Computed values

crystal	space group	case	theory	result
orthorhombic Pu₂CoCdO₈	Cmmm	-	r2SCAN+U	mean atomic volume 13 Å3/atom
trigonal SnHfScC	P-3m1	-	r²SCAN	ratio of absorption cross-section to particle volume for a small sphere suspended in water at wavelengths of 400 to 700 nm 16 μm²/μm³; ratio of absorption cross-section to particle volume for a small sphere suspended in water at wavelengths of 700 to 1350 nm 5.2 μm²/μm³
monoclinic UY₂K₂S₆	C2/m	-	r2SCAN+rVV10	electron effective mass 26.00 m0
monoclinic Co₄ZrHf₂As₄	Pm	-	r²SCAN	theoretical band gap with SOC 0.00 eV
rhombohedral RuRh₂Ba₃O₉	R3m	99Ru Mössbauer spectroscopy	r²SCAN	isomer shift (IS) at the Ru site relative to Ru metal -0.06 mm/s; Ru Mössbauer quadrupole coupling constant e²qQ 0.24 mm/s; electric field gradient V_zz at Ru 3.11 ×10²¹ V/m²; electric field gradient asymmetry η at the ruthenium nucleus 0.00
tetragonal SnSrK₂Te₄	I-42m	-	r2SCAN+rVV10 shifted to the HSE06 gap	n_∞ 2.54; clamped-ion dielectric permittivity ε(∞) 6.47; 589 nm refractive index 2.95; birefringence Δn at long wavelengths 0.072; birefringence Δn at 589 nm 0.071; photon energy at which the direct absorption coefficient reaches 1 μm⁻¹ 2.32 eV
tetragonal SnGa₉In₂	P4/mmm	-	r²SCAN	plasma energy ħω_p 9.91 eV; rms electron group velocity at E_F 13.8 ×10⁵ m/s; interconnect figure of merit ρλ 7.38 ×10⁻¹⁶ Ω m²; lowest Drude plasma frequency 9.76 eV; largest principal plasma frequency 9.99 eV; resistivity–mean free path product along the best axis 7.19 ×10⁻¹⁶ Ω m²
orthorhombic Au₃PtLa₄	Pmm2	-	r²SCAN	E_f -1.0 eV atom⁻¹